Computed values

1. OsSi (Pm-3m), O–vacancy defect pair (O_i–V_Si): RPBE (remark: not checked against measurements) E_f − E_f(O_Si) -0.07 eV, defect formation energy relative to the lowest-energy O site at the Os-rich limit where a native defect becomes spontaneous 0.00 eV, defect formation energy relative to the lowest-energy O site at the Si-rich limit where a native defect becomes spontaneous 3.57 eV, defect formation energy relative to the lowest-energy O site, with chemical potentials halfway between their extremes 1.69 eV